Computed values

When GdZrO4 (space group P-1) is calculated with r²SCAN (remark: the magnetic order is undecided), the largest atomic magnetic moment is 6.87 μB, the spontaneous magnetization is 0.19 T and the ferromagnetic stabilization energy relative to the lowest competing magnetic order is -5 meV per magnetic atom.
We ran r²SCAN on Bi$_3$Ni$_3$O$_{11}$ (space group Pn$\bar{3}$, no. 201) and found that its crystal density is 8.95 g/cm^3, its decomposition energy ΔE$_d$ (compound minus competing phases) is -2 meV/atom and its cohesive energy per atom is 4.12 eV per atom.
We ran r2SCAN+rVV10 on Pb$_2$HfTiO$_6$ (space group I4mm, no. 107) and found that its cell volume per atom is 13.2 A^3/atom.
When the (010) surface plane of Ti$_2$VGa (space group Cmcm, no. 63) is calculated with r²SCAN, the work function φ is 4.65 eV.